Calculated properties

Within r²SCAN+rVV10, the etch step PF3(g) → F (on 1 Hf) + PF2 (on 1 O) (PF3 breaking its P-F bond) on bare amorphous HfO2 (1.19 nm² cell) (remark: not checked against measurements; a lower path may exist; one patch of a glass that a learned potential made) is found to have an activation barrier (from the adsorbed state) of 0.11 eV, a transition-state energy (relative to the separated reactants) of -0.76 eV and a reverse barrier of 1.40 eV. Within ωB97M-V//r²SCAN+rVV10, the reaction N-AlCl2* + NH3 → N-AlCl(NH2)* + HCl (co-reactant's ligand exchange; following N-H* + AlCl3 → N-AlCl2* + HCl; the grafted Al is bonded to one N and two NH2 of the surface) on AlN(10-10), with one NH2 on each top Al and one H on each top N (0.93 nm² cell) (remark: r2SCAN+rVV10 missed its lab check on barriers; a higher saddle may lie on the way) is found to have an activation barrier (from the adsorbed state) of 0.89 eV, a transition-state energy (relative to the separated reactants) of 0.39 eV, a reverse barrier (from an intermediate) of 0.74 eV and an overall barrier (largest rise from any state to a later one, desorption included) of 1.53 eV. Within optB88-vdW//r²SCAN+rVV10, the reaction Ru(dmbd)(CO)3 → RuC9H10O3* (in which its C bonds to the surface's O; Ru(dmbd)(CO)3 = tricarbonyl(2,3-dimethylbutadiene)ruthenium) on hydroxylated monoclinic ZrO2(-111), with 4.5 bridging OH per nm² (1.33 nm² cell) (remark: r2SCAN+rVV10 missed its lab check on barriers) is found to have an activation barrier (from the adsorbed state) of 0.97 eV and a transition-state energy (relative to the separated reactants) of -0.03 eV. The reaction SiH4 → SiH3* + H* (opening one of the surface's Si-Si bonds) on Cl-passivated Si(100)-2×1 with each dimer atom bonded to one Cl (1.18 nm² of surface per supercell) was studied in ωB97M-V//r²SCAN+rVV10 (remark: r2SCAN+rVV10 missed its lab check on barriers), where its activation barrier (from the adsorbed state) equals 2.49 eV and its transition-state energy (relative to the separated reactants) equals 2.35 eV. The reaction nPrCOOH → C4H7O* + O* + H* (in which further bonds part too; nPrCOOH = butanoic acid) on clean (110) facet of Mo (1.12 nm² of surface per supercell) was studied in RPBE//r²SCAN+rVV10 (remark: r2SCAN+rVV10 missed its lab check on barriers), where its activation barrier (from the adsorbed state) equals 0.65 eV and its transition-state energy (relative to the separated reactants) equals 0.25 eV. The reaction SiCl4 → SiCl3* + Cl* on dried amorphous SiO2, with strained, exposed Si and 1.4 free OH per nm² (1.45 nm² cell) was studied in r²SCAN+rVV10 (remark: this method missed its lab check on barriers; one patch of a glass that a learned potential made; the slab has a lower form), where its activation barrier (from the adsorbed state) equals 1.00 eV and its transition-state energy (relative to the separated reactants) equals 0.43 eV. The ligand transfer F* + B(CH3)3 → CH3* + BF(CH3)2, which hands CH3 to a top Zn atom (originally bonded to 4 F and 1 O) on fluorinated (10-10)-oriented wurtzite ZnO, fluorine areal density 11.9×10¹⁴ cm⁻² (periodic surface cell, 1.34 nm² in area) was studied in RPBE//r²SCAN+rVV10 (remark: r2SCAN+rVV10 missed its lab check on barriers; the surface is metastable, as it has a lower form), where its activation barrier (from the adsorbed state) equals 0.81 eV, its transition-state energy (relative to the separated reactants) equals 1.29 eV, its reverse barrier (from the adsorbed products) equals 0.95 eV and its overall barrier (largest rise from any state to a later one, desorption included) equals 1.29 eV. Within rev-vdW-DF2//r²SCAN+rVV10, the reaction SiMe3Cl → C3H8ClSi* + H* (by C-H scission; SiMe3Cl = chlorotrimethylsilane) on clean (110) facet of W (1.13 nm² of surface per supercell) (remark: r2SCAN+rVV10 missed its lab check on barriers) is found to have an activation barrier (from the adsorbed state) of 0.58 eV and a transition-state energy (relative to the separated reactants) of -0.08 eV. The reaction Cl* + H* → HCl(g) (recombinative desorption) at an adatom and the nearest rest atom (Ge-Cl and Ge-H) on otherwise clean adatom-reconstructed Ge(111)-2×2 surface (slab model with a 1.66 nm² lateral cell) was studied in RPBE//r²SCAN+rVV10 (remark: r2SCAN+rVV10 missed its lab check on barriers), where its activation barrier equals 1.17 eV, its reverse barrier (from the adsorbed products) equals 0.24 eV and its overall barrier (largest rise from any state to a later one, desorption included) equals 1.17 eV. Within rev-vdW-DF2//r²SCAN+rVV10, the reaction Ru(EtCp)(dmpd) → Ru(EtCp)* + dmpd* (Ru(EtCp)(dmpd) = (2,4-dimethylpentadienyl)(ethylcyclopentadienyl)ruthenium) at a full inhibitor layer of aniline (bound by aniline → C6H6N* + ½ H2; 4.5 per nm²), less one molecule per cell, on clean TiN(100) (1.78 nm² of surface per supercell) (remark: not checked against measurements; a structure isn't fully relaxed; from a constrained structure, not a true saddle; its electronic state is in doubt; the inhibitors move aside, over an unknown barrier) is found to have an activation barrier (from the adsorbed state) of 4.42 eV. The reaction In(CH3)3(g) + H* → In(CH3)2* + CH4(g) (exchange with a surface group; the molecule's C atom bonds to the surface group's H atom, and the rest of the molecule stays on the surface) at a surface P atom on H-covered GaP(001)-2×2 (one H on each dimer, 1.18 nm² cell) was studied in RPBE//r²SCAN+rVV10 (remark: not checked against measurements), where its activation barrier (from the adsorbed state) equals 0.53 eV, its transition-state energy (relative to the separated reactants) equals 0.64 eV, its reverse barrier (from the adsorbed products) equals 1.58 eV and its overall barrier (largest rise from any state to a later one, desorption included) equals 0.64 eV. The reaction Si-H + NH3 → Si-NH2 + H2 of one molecule with one Si-H bond in Si44N62H26 model of a-SiN:H with 20% hydrogen content (at the bond with the most stable TS found) was studied in r²SCAN on r²SCAN+rVV10 geometries (remark: barely checked against measurements; the glass is a bond-switching model; probably about 0.2 eV too low, to judge by coupled cluster on molecules), where its activation barrier (from the molecule's lowest state beside the bond) equals 1.48 eV. Within HSE06-D3(BJ)//r²SCAN+rVV10 with a ωB97M-V cluster correction, the etch step (*N)3Si(NH2) + HF(g) + NH3(g) → (*N)3SiF + NH3(g) + NH3(g) (HF replacing NH2, with NH3 as the proton's relay) on β-Si3N4(10-10) surface with 4.5 NH2 groups and 4.5 NH groups per nm² (simulation box with 1.32 nm² in-plane area) (remark: r2SCAN+rVV10 missed its lab check on barriers) is found to have an activation barrier (from an intermediate) of 0.77 eV, a transition-state energy (relative to the separated reactants) of -0.57 eV, a reverse barrier (from the adsorbed products) of 1.10 eV and an overall barrier (largest rise from any state to a later one, desorption included) of 0.77 eV. The reaction Cl* + H* → HCl(g) (recombinative desorption) at the two atoms of one dimer (Si-Cl and Si-H) on pseudomorphic Si0.25Ge0.75(001)-2×1 on the Si lattice (−3.0% strain), with co-adsorbed H on sites surrounding the reaction site (slab model with a 2.36 nm² lateral cell) was studied in rev-vdW-DF2//r²SCAN+rVV10 (remark: r2SCAN+rVV10 missed its lab check on barriers; no saddle was found; one random arrangement of the alloy), where its activation barrier equals 2.69 eV. The reaction SiH2* → SiH* + H* (decomposition of an adsorbed fragment; the group's H moves to a surface Ge atom that is bonded to its site) bridging neighbouring atoms of two dimers in one row (Ge and Ge) on otherwise clean Si(001)-2×1, with its top layer of Ge (2.36 nm² cell) was studied in HSE06-D3(BJ)//r²SCAN+rVV10 (remark: r2SCAN+rVV10 missed its lab check on barriers; the reference surface relaxed to a lower form), where its activation barrier equals 1.25 eV and its reverse barrier equals 0.81 eV. The reaction In(CH3)3(g) + H* → In(CH3)2* + CH4(g) (exchange with a surface group; the molecule's C atom bonds to the surface group's H atom, and the rest of the molecule stays on the surface) at a surface Ga atom on GaN (0001) face covered with adsorbed hydrogen (H adatoms at 0.75 per surface atom, 1.05 nm² cell) was studied in rev-vdW-DF2//r²SCAN+rVV10 (remark: not checked against measurements; other bonds change too), where its activation barrier (from the start of the path) equals 2.31 eV and its transition-state energy (relative to the separated reactants) equals 0.76 eV.